Relaxed structures from a DFT study of the aqueous oxidation of the Si-Sb bond of SiH2(OH)-SbH2 (a cluster model of antimony-doped silicon) by H2O2 with HF; 3 further explicit waters, its parts already together

They can include metastable forms and fragments. Learned potentials proposed many of the starting structures.

The reactants' complex (1 F, 14 H, 6 O, 1 Sb and 1 Si atoms, singlet), relaxed in B3LYP-D4 in a continuum of water:
23
pbc="F F F"
O 0.924 1.006 1.236
Si 1.809 2.269 0.604
Sb 1.1 3.024 -1.781
O -0.905 -0.473 -2.084
O 0.113 -1.482 -2.17
F -1.682 1.237 1.496
O 1.062 -1.556 0.347
O -2.364 -0.632 0.229
O -1.176 -2.673 1.467
H -0.052 1.134 1.361
H 3.21 1.782 0.574
H 1.726 3.441 1.517
H -0.558 2.82 -1.374
H 1.208 1.398 -2.341
H -0.405 0.366 -2.161
H 0.474 -1.523 -1.238
H -2.017 0.37 0.91
H 1.081 -0.626 0.694
H 1.966 -1.894 0.439
H -1.86 -0.585 -0.622
H -2.009 -1.444 0.697
H -0.288 -2.414 1.12
H -1.358 -3.544 1.083

The products' complex (1 F, 14 H, 6 O, 1 Sb and 1 Si atoms, singlet), relaxed in B3LYP-D4 in a continuum of water:
23
pbc="F F F"
O -0.249 -3.098 -1.648
Si 0.391 -1.85 -2.503
Sb -2.042 -0.845 1.157
O -1.245 1.339 2.016
O 1.466 0.745 2.314
F -2.052 -2.748 0.205
O 1.588 1.176 -0.368
O -0.666 2.755 -0.157
O 1.679 -1.136 -1.776
H 1.636 0.991 0.608
H 0.911 -2.462 -3.745
H -0.651 -0.831 -2.781
H -0.687 -1.39 2.058
H -1.051 -0.312 -0.132
H -1.869 1.769 2.622
H 0.147 2.232 -0.362
H -0.924 -2.941 -0.937
H 0.503 0.932 2.383
H 2.397 1.667 -0.579
H 1.546 -0.2 2.518
H -1.28 2.563 -0.882
H -1.128 1.95 1.229
H 1.583 -0.306 -1.24

An intermediate (1 F, 14 H, 6 O, 1 Sb and 1 Si atoms, singlet), relaxed in B3LYP-D4 in a continuum of water:
23
pbc="F F F"
O -0.554 1.215 -1.368
Si 0.765 1.844 -0.449
Sb 2.991 0.445 -0.249
O -1.208 1.072 1.438
O 0.148 0.758 0.992
F 0.549 -1.5 1.702
O -1.34 -1.2 -1.354
O 0.731 -2.612 -0.765
O -2.666 -1.183 0.846
H -0.572 1.564 -2.272
H 0.464 3.042 0.387
H 1.336 2.589 -1.663
H 3.897 1.906 -0.292
H 3.117 0.36 1.463
H 1.524 -2.241 -1.187
H 0.379 -0.531 1.381
H -1.055 1.4 2.343
H -1.926 -1.265 -0.514
H -1.013 -0.219 -1.377
H 0.795 -2.329 0.175
H -0.513 -1.782 -1.182
H -2.243 -0.365 1.201
H -3.607 -0.969 0.745

An intermediate (1 F, 14 H, 6 O, 1 Sb and 1 Si atoms, singlet), relaxed in B3LYP-D4 in a continuum of water:
23
pbc="F F F"
O 3.117 -0.673 0.122
Si 1.203 0.477 0.114
Sb -0.015 -1.737 -0.514
O -0.885 1.648 -1.002
O -0.176 1.59 0.259
F -3.91 0.143 1.668
O -3.477 0.46 -1.107
O 3.364 -1.961 -2.236
O -1.936 1.4 2.286
H 3.158 -1.354 0.813
H 1.617 0.752 1.508
H 1.917 1.158 -0.988
H -1.308 -1.399 0.563
H 0.825 -2.615 0.701
H -0.807 2.589 -1.24
H -1.292 1.453 1.527
H 3.256 -1.159 -0.737
H -3.715 0.289 -0.177
H -2.593 0.875 -1.049
H 2.46 -2.167 -2.525
H 3.721 -1.392 -2.937
H -3.073 0.653 1.942
H -1.451 0.971 3.009
